AgRbBr3 in I4/m, No. 87 | HSE06 (remark: doubtful: it includes the strain energy of another functional's geometry) | formation energy per atom: -0.97 eV per atom
Ta4SnC2Te in P-6m2 | r²SCAN | computed band gap: 0.00 eV